Simulation summary

With PBE0, we obtain for a neutral Gd vacancy in CaGd₂O₄ (space group Fd3̄m) (28 atoms per supercell) (remark: doubtful: the k-mesh, or the interpolation on it, may be too coarse) a computed electronic gap between occupied and empty levels of 0.357 eV.
Calculations on a neutral P vacancy (site 3 of 3) in Ga7P3As2Sb2 (space group Cm) (42-atom cell) with DFT-HSE06 yield a computed electronic gap between occupied and empty levels of 0.000 eV.